Computed values

Task: estimate the harmonic transition-state theory on RPBE//rev-vdW-DF2 result for the reaction Mo((CH3)3CN)2(N(CH3)2)2* → Mo((CH3)3CN)2(CH3NCH2)(N(CH3)2)* + H* on Mo(321) precovered with 7.8 O per nm² (cell cross-section 1.67 nm^2) (remark: the layer rearranges into a higher form than its reference, and a lower one may exist; it may split as it lands; may be too fast, as any rise to the separated fragments isn't counted; the reactant is unbound in this method, so this means little).
Answer: base-10 logarithm of the forward reaction rate constant in s⁻¹ at 200 °C 4.6, base-10 logarithm of the forward reaction rate constant in s⁻¹ at 300 °C 6.1 and base-10 logarithm of the forward reaction rate constant in s⁻¹ at 400 °C 7.2

Q: What does harmonic transition-state theory on RPBE//rev-vdW-DF2 give for the reaction CoH(PF3)4* → CoH(PF3)3* + PF3* on Si-terminated CoSi2(111) precovered with 4.0 CH3 per nm² (1.49 nm² cell) (remark: the barrier may be too high, as the path starts above the reactants' lowest state; the layer rearranges into a higher form than its reference, and a lower one may exist; may be too fast, as any rise to the separated fragments isn't counted; the reactant is unbound in this method, so this means little)?
A: The base-10 logarithm of the forward reaction rate constant in s⁻¹ at 200 °C is -9.1, the base-10 logarithm of the forward reaction rate constant in s⁻¹ at 300 °C is -5.1 and the base-10 logarithm of the forward reaction rate constant in s⁻¹ at 400 °C is -2.3.

Task: estimate the harmonic transition-state theory on RPBE//rev-vdW-DF2 result for the reaction Ru(Me-amd)2(CO)2* → Ru(CH3NC(CH3)NCH2)(Me-amd)(CO)2* + H* on Ru(10-15) precovered with 5.9 NH per nm² (1.69 nm² cell, Me-amd: N,N'-dimethylacetamidinate) (remark: the layer rearranges into a higher form than its reference, and a lower one may exist; the search may have missed a lower arrangement of the layer; may be too fast, as any rise to the separated fragments isn't counted; the reactant is unbound in this method, so this means little).
Answer: base-10 logarithm of the forward reaction rate constant in s⁻¹ at 200 °C 7.7, base-10 logarithm of the forward reaction rate constant in s⁻¹ at 300 °C 8.8 and base-10 logarithm of the forward reaction rate constant in s⁻¹ at 400 °C 9.5

Q: What does harmonic transition-state theory on rev-vdW-DF2 give for the reaction Rh(acac)(cod)* → Rh(acac)* + cod* on Rh(111) precovered with 5.1 H per nm² (1.57 nm² cell, acac: acetylacetonate, cod: 1,5-cyclooctadiene) (remark: this method missed its lab check on clean surfaces' barriers; only an estimate, as no saddle converged; may be too fast, as any rise to the separated fragments isn't counted)?
A: The base-10 logarithm of the forward reaction rate constant in s⁻¹ at 200 °C is -5.2, the base-10 logarithm of the forward reaction rate constant in s⁻¹ at 300 °C is -1.6 and the base-10 logarithm of the forward reaction rate constant in s⁻¹ at 400 °C is 1.0.

Task: estimate the harmonic transition-state theory on r2SCAN+rVV10//rev-vdW-DF2 result for the Langmuir–Hinshelwood step Zn(C2H5)2* + WOF4* → Zn(C2H5)2F* + WOF3* on W(110) (remark: the same calculation in rev-vdW-DF2 missed its lab check on barriers; only an estimate, as no saddle converged; further bonds break past the saddle).
Answer: log10(k_f/s⁻¹) at 200 °C, per site at unit coverages -11.8, log10(k_f/s⁻¹) at 300 °C, per site at unit coverages -7.5 and log10(k_f/s⁻¹) at 400 °C, per site at unit coverages -4.4

Q: What does harmonic transition-state theory on RPBE//rev-vdW-DF2 give for the reaction Mo(N(CH3)2)3* → Mo(N(CH3)2)2* + N(CH3)2* on Mo/Si-terminated tetragonal MoSi2(110)?
A: The base-10 logarithm of the forward reaction rate constant in s⁻¹ at 200 °C is 1.9, the base-10 logarithm of the forward reaction rate constant in s⁻¹ at 300 °C is 3.7, the base-10 logarithm of the forward reaction rate constant in s⁻¹ at 400 °C is 5.0 and the log10 of the backward rate constant in site⁻¹ s⁻¹ at 300 °C and unit coverages is 2.6.

Task: estimate the harmonic transition-state theory on r2SCAN+rVV10//rev-vdW-DF2 result for SiICH3* dissociation into CH3* and SiI* on the Si/Ti-terminated Ti5Si3(0001) surface (remark: the same calculation in rev-vdW-DF2 missed its lab check on barriers; run without spin, with rev-vdW-DF2's change with spin added; the program warned about an electronic state; the saddle has no imaginary mode on a rigid slab).
Answer: base-10 logarithm of the forward reaction rate constant in s⁻¹ at 200 °C 0.0, base-10 logarithm of the forward reaction rate constant in s⁻¹ at 300 °C 2.4, base-10 logarithm of the forward reaction rate constant in s⁻¹ at 400 °C 4.1 and log10 of the backward rate constant in site⁻¹ s⁻¹ at 300 °C and unit coverages -0.1

Q: What does harmonic transition-state theory on r2SCAN+rVV10//rev-vdW-DF2 give for the reaction Zr(CH3O)(MeCp)* → Zr(MeCp)* + CH3O* on Al-terminated D023-ZrAl3(110) (remark: the same calculation in rev-vdW-DF2 missed its lab check on barriers)?
A: The base-10 logarithm of the forward reaction rate constant in s⁻¹ at 200 °C is 3.1, the base-10 logarithm of the forward reaction rate constant in s⁻¹ at 300 °C is 4.8, the base-10 logarithm of the forward reaction rate constant in s⁻¹ at 400 °C is 6.0 and the log10 of the backward rate constant in site⁻¹ s⁻¹ at 300 °C and unit coverages is 3.6.

Task: estimate the harmonic transition-state theory on r2SCAN+rVV10//rev-vdW-DF2 result for the reaction Ir(cyclo[C(CH2)CHCHCHCH])* → Ir* + cyclo[C(CH2)CHCHCHCH]* on Ir(211) (remark: the same calculation in rev-vdW-DF2 missed its lab check on barriers; an adsorbate's ring lies on the surface, and has nearly left its metal).
Answer: base-10 logarithm of the forward reaction rate constant in s⁻¹ at 200 °C 1.6, base-10 logarithm of the forward reaction rate constant in s⁻¹ at 300 °C 3.6 and base-10 logarithm of the forward reaction rate constant in s⁻¹ at 400 °C 5.0

Q: What does harmonic transition-state theory on rev-vdW-DF2 give for the reaction Al(C2H5)2Cl* → Al(C2H5)Cl* + C2H5* on Al/Cu-terminated θ-CuAl2(101) (remark: this method missed its lab check on barriers; the saddle is mainly another motion than the bond's breaking)?
A: The base-10 logarithm of the forward reaction rate constant in s⁻¹ at 200 °C is 7.7, the base-10 logarithm of the forward reaction rate constant in s⁻¹ at 300 °C is 8.5, the base-10 logarithm of the forward reaction rate constant in s⁻¹ at 400 °C is 9.0, the log10 of the backward rate constant in site⁻¹ s⁻¹ at 300 °C and unit coverages is 8.3 and the log10 γ at 300 °C, γ = reaction probability per gas-surface collision is 0.0.

Q: What does harmonic transition-state theory on rev-vdW-DF2 give for the reaction Ni(dmap)2* → Ni(dmap)* + dmap* on Al/Ni-terminated NiAl(110) precovered with 1.8 CH3CH(CH2)CH3 per nm² (1.64 nm² cell, dmap: 1-dimethylamino-2-propoxide) (remark: this method missed its lab check on clean surfaces' barriers; the path may rise further; only an estimate, as no saddle converged; may be too fast, as any rise to the separated fragments isn't counted; DFT didn't follow the whole path)?
A: The base-10 logarithm of the forward reaction rate constant in s⁻¹ at 200 °C is 10.8, the base-10 logarithm of the forward reaction rate constant in s⁻¹ at 300 °C is 11.2 and the base-10 logarithm of the forward reaction rate constant in s⁻¹ at 400 °C is 11.6.

Q: What does harmonic transition-state theory on rev-vdW-DF2 give for the reaction SiH2Cl2* → SiH2Cl* + Cl* on Ni/Si-terminated NiSi(111) precovered with 1.7 CH2CHCH2 per nm² (1.16 nm² cell) (remark: this method missed its lab check on clean surfaces' barriers; the saddle is mainly another motion than the bond's breaking)?
A: The base-10 logarithm of the forward reaction rate constant in s⁻¹ at 200 °C is 11.0, the base-10 logarithm of the forward reaction rate constant in s⁻¹ at 300 °C is 11.1, the base-10 logarithm of the forward reaction rate constant in s⁻¹ at 400 °C is 11.1 and the log10 of the backward rate constant in site⁻¹ s⁻¹ at 300 °C and unit coverages is -0.8.

Task: estimate the harmonic transition-state theory on rev-vdW-DF2 result for the reaction Hf(N(CH3)2)2(NH2)(Cp)* → Hf(N(CH3)2)2Cp(NH)* + H* on Hf/N-terminated HfN(100) (remark: this method missed its lab check on barriers; the barrier may be too low, as DFT didn't follow the whole path).
Answer: base-10 logarithm of the forward reaction rate constant in s⁻¹ at 200 °C 5.4, base-10 logarithm of the forward reaction rate constant in s⁻¹ at 300 °C 6.8, base-10 logarithm of the forward reaction rate constant in s⁻¹ at 400 °C 7.8 and log10 of the backward rate constant in site⁻¹ s⁻¹ at 300 °C and unit coverages 0.2

Q: What does harmonic transition-state theory on RPBE//rev-vdW-DF2 give for adsorbed CHCHCHC → adsorbed CHCHCC + adsorbed H on η2-CuAl(001) with Al/Cu termination, lattice axes labelled so that b < c < a?
A: The base-10 logarithm of the forward reaction rate constant in s⁻¹ at 200 °C is -6.6, the base-10 logarithm of the forward reaction rate constant in s⁻¹ at 300 °C is -3.2, the base-10 logarithm of the forward reaction rate constant in s⁻¹ at 400 °C is -0.9 and the log10 of the backward rate constant in site⁻¹ s⁻¹ at 300 °C and unit coverages is 1.1.

Task: estimate the harmonic transition-state theory on r2SCAN+rVV10//rev-vdW-DF2 result for the reaction AlCpI* → AlI* + (Cp)* on Al-terminated Ni2Al3(10-11) (remark: the same calculation in rev-vdW-DF2 missed its lab check on barriers; the barrier may be far too high, as the top wasn't joined to the reactant; no saddle, as the path falls straight to the products).
Answer: base-10 logarithm of the forward reaction rate constant in s⁻¹ at 200 °C 9.8, base-10 logarithm of the forward reaction rate constant in s⁻¹ at 300 °C 10.3, base-10 logarithm of the forward reaction rate constant in s⁻¹ at 400 °C 10.8 and log10 of the backward rate constant in site⁻¹ s⁻¹ at 300 °C and unit coverages 6.1

Task: estimate the harmonic transition-state theory on RPBE//rev-vdW-DF2 result for the elementary step AlI3* → AlI2* + I* on RhAl(110) (Al/Rh termination, Rh precoverage 15.8 nm⁻²) (cell cross-section 1.01 nm^2) (remark: the surface itself rearranges; a bond is so stretched that an adsorbate may be little more than its pieces; an adsorbed state may be short-lived; it may split as it lands; a ligand has nearly left the adsorbed molecule; may be too fast, as any rise to the separated fragments isn't counted).
Answer: base-10 logarithm of the forward reaction rate constant in s⁻¹ at 200 °C 9.6, base-10 logarithm of the forward reaction rate constant in s⁻¹ at 300 °C 10.1 and base-10 logarithm of the forward reaction rate constant in s⁻¹ at 400 °C 10.5